Simulation summary

When PbHg2F6 [#150] is calculated with r2SCAN, the modulus of rigidity is 22 GPa and the elastic modulus (E) is 58 GPa.
When orthorhombic I is calculated with r²SCAN+rVV10, the net magnetization is 0.00 Bohr magnetons per atom.
We ran r²SCAN+rVV10 on SbCN2S2F6 [#2] and found that its E_form is -1.38 eV atom⁻¹.
We ran r2SCAN on La2TiAu4O2 [#63] and found that its volume is 19.0 Å^3/atom.